Computed values

monoclinic HfO2 in P21/c, Os on Hf's site, charge +3, spin 1/2, about C1 symmetry, nucleus: O with 1 Os at 2.16 Å, 3 Hf at 2.19 to 2.29 Å and 1 O at 2.47 Å, 2.16 Å from the atom with the most spin by DD-PBE0 on HSE06 geometries → ¹⁷O Fermi contact term -2.13 MHz, uniaxial hyperfine constant b of the oxygen-17 nucleus (A∥ = a + 2b) -3.64 MHz, nuclear quadrupole coupling constant of ¹⁷O -5.12 MHz, Voronoi spin population of the atom 0.018 electrons
alpha-Al₂O₃ in R3̄c, Ni interstitial (Niᵢ), charge -1, spin 1/2, about C1 symmetry, nucleus: O with 4 Al at 1.81 to 2.01 Å and 1 Ni at 2.22 Å, 2.22 Å from the atom with the most spin by r2SCAN on HSE06 geometries (remark: this charge is never the stable one; in a test radical the isotropic part was over 25% off the all-electron value) → ¹⁷O Fermi contact term -194 MHz, uniaxial hyperfine constant b of the oxygen-17 nucleus (A∥ = a + 2b) -10.5 MHz